formula & space group & case & functional & remark & result \\
\hline
α-quartz silica & - & Al substituting for Si (Al$_{\mathrm{Si}}$), charge +1, spin 1, about C2 symmetry, nucleus: O with 1 Si at 1.69 Å and 1 Al at 1.80 Å, with the most spin, mean of 2 alike & r²SCAN on HSE06 geometries & HSE06, which gave the structure, may spread the hole too far & ¹⁷O quadrupolar coupling constant C$_{Q}$ -8.38 MHz; net spin within the atom's Voronoi cell 0.568 electrons \\
monoclinic hafnium oxide & P2$_{1}$/c & C-vacancy pair (C$_{\mathrm{O}}$–V$_{\mathrm{O}}$), charge +1, spin 1/2, on the O site with 4 Hf at a mean 2.20 Å and the O site with 3 Hf at a mean 2.08 Å, about C1 symmetry, nucleus: O with 4 Hf at 2.13 to 2.31 Å, 2.65 Å from the atom with the most spin & PBEsol on HSE06 geometries & this charge is never the stable one; the sign means little, as η is near 1 & ¹⁷O quadrupolar coupling constant C$_{Q}$ -0.97 MHz \\
α-alumina & R$\bar{3}$c & Cl-vacancy pair (Cl$_{\mathrm{O}}$–V$_{\mathrm{Al}}$), charge +1, spin 1/2, about C1 symmetry, nucleus: O with 3 Al at 1.88 to 1.92 Å, with the most spin & r²SCAN on HSE06 geometries & the ground state is unsure & ¹⁷O quadrupolar coupling constant C$_{Q}$ -9.07 MHz; net spin within the atom's Voronoi cell 0.581 electrons \\